Calculated properties

compound, symmetry, case, functional, remark, result
MgLa2SnO6, "R-3, no. 148", "(11-20) surface, d_slab = 5.7 Å", DFT-PBEsol, -, electron affinity 3.12 eV
Zr2Co2Sn, "P4/mbm, no. 127", "(100) surface, d_slab = 7.1 Å", DFT-r2SCAN, -, work function 3.54 eV
Cd3Zn3S4Se2, Cm, -, r2SCANh, -, computed band gap 2.18 eV
Ni3Sn-type La3Al, P63/mmc, "(0001) surface, 10.7 Å film", DFT-r2SCAN, -, density of states within about 0.2 eV of the Fermi level 1.020 states/eV per atom
TiTa2W5, "I4/mmm, no. 139", "Mn_Ti, 1/4 substitution", DFT-PBEsol, -, density of states within about 0.4 eV of the Fermi level 0.670 states/eV per atom
beta′-molybdenum(VI) oxide, -, "Ge_Mo (site 2 of 2), 1/8 substitution", DFT (LDA), doubtful: it includes the strain energy of another functional's geometry, substitution energy 6.53 eV
Cd4S2SeTe, Amm2, -, DFT-r2SCAN, -, mean electron mass 0.11 electron masses
La6ZnBi2, "P-62m, no. 189", -, DFT-r2SCAN, -, volume 33.2 Å³ per atom
BaAg2, "P6/mmm, no. 191", "(11-20) surface, d_slab = 9.6 Å", r2SCAN+SOC, -, work function 2.89 eV
Ti3Ga, "Pmmn, no. 59", "(100) surface, d_slab = 4.6 Å", DFT-PBEsol, -, density of states within about 0.2 eV of the Fermi level 1.673 states/eV per atom
La3RhPt2In3, P-62m, "(10-10) surface, 13.3 Å film", r2SCAN+SOC, doubtful: it includes the strain energy of another functional's geometry, surface energy 1.17 J/m²
MgInBi, "Pnma, no. 62", -, DFT-PBEsol, -, lattice constant a 7.772 Å; lattice constant b 5.008 Å; lattice constant c 8.529 Å; density 6.965 g/cm³; mean distance to the nearest neighbour 3.040 Å; shortest distance between two atoms 2.976 Å
Ca4Ag3Ge, "R-3m, no. 166", "neutral Ag_Ge, 32-atom simulation cell, with respect to the elemental phases", DFT-r2SCAN, -, defect formation energy 1.09 eV
rhodium metal, -, "Mn_Rh, 1/27 substitution", DFT-PBEsol, -, density of states within about 0.4 eV of the Fermi level 1.306 states/eV per atom; spin polarisation near the Fermi level 4.67 %; net spin moment of the cell 0.891 μB; largest spin moment on one atom 2.636 μB
HfAuAg, "I4mm, no. 107", "neutral V_Hf, 27-atom supercell", DFT-r2SCAN, -, mean outward shift of the defect site's first shell of neighbours -0.048 Å; largest shift of a host atom 0.219 Å
RbGeSbBr6, "P312, no. 149", "neutral Li_i, 27-atom supercell", DFT-r2SCAN, doubtful: the cell's symmetry or starting geometry may have kept it from a lower structure, computed widest gap near the Fermi level 1.994 eV; computed gap between filled and empty levels 0.754 eV